Computed values

Hf4SnGe [P4/mcc, no. 124] by SevenNet-0 (machine-learned potential) (remark: without LO-TO splitting) → highest-frequency Γ mode without LO–TO splitting 263 1/cm
(101)-oriented AgCu9 surface [P4/m, no. 83], 12.2 Å slab by r2SCAN → mean NN distance 2.466 Å, z_max − z_min of the slab's atomic positions 11.31 Å, minimum distance between any two atoms 2.380 Å